Computed values

Formula & Space group & Case & Method & Mean nearest-neighbor separation [Å] & Slab thickness between the outermost nuclei [Å] & Shortest nearest-neighbor distance [Å] \\
\hline
(11$\bar{2}$0) NaGeP surface & P6$_3$mc, no. 186 & d$_{slab}$ = 5.4 Å & DFT-HSE06 & 2.502 & 4.242 & 2.230 \\